Calculated properties

With DFT-r2SCAN, we obtain for Fe<sub>5</sub>Co<sub>3</sub>PtNi(110) surface (#99) (7.7 Å slab) a workfunction of 4.8 eV.

With DFT-PBEsol, we obtain for NbMoCr<sub>3</sub>C<sub>2</sub> (#8) a formation energy from the elements of -0.2 eV atom⁻¹.